We ran PBEsol on HSE06 geometries on the N–Al complex (NO–AlHf) in ordered Hf0.5Zr0.5O2 (Pc, monoclinic) (polar orthorhombic phase, Hf and Zr in alternate (001) planes, charge +3, spin 1/2, on the O site with 2 Hf and 1 Zr at a mean 2.11 Å, about C1 symmetry, nucleus: Zr with 7 O at 2.09 to 2.28 Å, 3.19 Å from the atom with the most spin) (remark: the isotropic part lacks core polarization) and found that its b(⁹¹Zr) (axial hf coupling, A∥ = a + 2b) is -1.88 MHz.
We ran r2SCAN on HSE06 geometries on P incorporated on the Si sublattice (PSi) in ZrSiO4 (I41/amd, tetragonal) (charge -2, spin 1/2, about C1 symmetry, nucleus: Zr with 8 O at 2.10 to 2.34 Å, 3.1 Å from the atom with the most spin) (remark: this charge is never the stable one; the isotropic part lacks core polarization; in a test radical the isotropic part was over 25% off the all-electron value) and found that its b(⁹¹Zr) (axial hf coupling, A∥ = a + 2b) is -1.40 MHz.
We ran hybrid DFT (HSE06) on the Zr–La complex (ZrAl–LaAl) in α-Al2O3 (R-3c, rhombohedral) (charge 0, spin 1/2, about C3 symmetry, nucleus: Zr with 6 O at 2.08 to 2.13 Å, part of the defect and with the most spin) (remark: hardly checked against measurements for such a metal; the orbital term is left out, and may be large; the isotropic part lacks core polarization) and found that its b(⁹¹Zr) (axial hf coupling, A∥ = a + 2b) is -17.6 MHz.
When the O–Nb complex (O_i–Nb_Zr) in monoclinic ZrO2 (charge -2, spin 1/2, about C1 symmetry, nucleus: Zr with 8 O at 2.08 to 2.52 Å, 3.39 Å from the atom with the most spin) is calculated with r2SCAN on HSE06 geometries (remark: hardly checked against measurements for such a metal; the isotropic part lacks core polarization; in a test radical the isotropic part was over 25% off the all-electron value), the b(⁹¹Zr) (axial hf coupling, A∥ = a + 2b) is 0.50 MHz.
We ran r2SCAN on HSE06 geometries on the H–Zr complex (H_i–Zr_Al) in AlN (charge -1, spin 1/2, about Cs symmetry, nucleus: Zr with 1 H at 1.85 Å and 5 N at 2.09 to 2.81 Å, part of the defect and with the most spin) (remark: hardly checked against measurements for such a metal; the orbital term is left out, and may be large; the isotropic part lacks core polarization; in a test radical the isotropic part was over 25% off the all-electron value) and found that its b(⁹¹Zr) (axial hf coupling, A∥ = a + 2b) is -12.5 MHz.